Task: estimate the LDA result for Sc3GaBAl3N8 in Pm (remark: doubtful: it includes the strain energy of another functional's geometry).
Answer: mixing energy relative to Sc3Ga2Al3N8 and Sc3B2Al3N8 in the Pm structure 36.16 meV per atom